Calculated properties

| formula | symmetry | method | conduction-band effective mass [mₑ] |
|---|---|---|---|
| Y<sub>2</sub>HfTiO<sub>7</sub> | Cm | GGA-PBE | 2.39 |
| manganese sulfide (MnS) | R-3m | GGA-PBEsol | 0.68 |